Simulation summary

| crystal | system | functional | remark | E_slab+ads − E_slab − E_ads,free [eV] |
|---|---|---|---|---|
| CoCp(CO)2 adsorbed on bare W(110) | intact molecule, surface coverage 0.88 nm^-2 | r2SCAN+rVV10 | this method missed its lab check; at best metastable, as a reacted form is lower in r2SCAN+rVV10 | -4.70 |
| Zr(NMe2)4 adsorbed on Ge(100)-(2×1), with one H on each dimer atom | intact molecule, surface coverage 0.78 nm^-2 | RPBE-D3//r2SCAN+rVV10 | not checked against measurements | -0.65 |
| ZrBr₄ adsorbed on silanol-terminated α-cristobalite SiO₂(101), 4.9 single (non-geminal) silanols per nm² | intact molecule, surface coverage 0.61 nm^-2 | RPBE-D3//r2SCAN+rVV10 | the same calculation in r2SCAN+rVV10 missed its lab check | -0.67 |
| adsorbed HCOOH on hydroxylated bixbyite-type Y₂O₃(111), 3.1 bridging OH/nm² | intact molecule, surface coverage 0.52 nm^-2 | ωB97M-V//r2SCAN+rVV10 | not checked against measurements; at best metastable, as a reacted form is lower in r2SCAN+rVV10 | -1.51 |